Computed values

## van der Waals heterostructure of monolayer SnS2 on polar monolayer Al2Se3 (α-In2Se3 structure), 1×1 on 1×1 cells, the polar layer strained to fit
r²SCAN+rVV10 results
remark: not checked against measurements
biaxial strain of the α-In2Se3-type Al2Se3 layer: -2.48 %
magnitude of the electrostatic potential difference between the vacua on either side of a lone α-In2Se3-type Al2Se3 layer on this lattice: 2.018 V
in-plane strain εxx = εyy of the SnS2 layer: 0.00 %